Simulation summary

## Ruddlesden-Popper Ba<sub>2</sub>SnO<sub>4</sub> [I4/mmm], +0.8% strain applied along the [001] axis
PBEsol results
mean ε<sub>trans</sub>: -0.228 %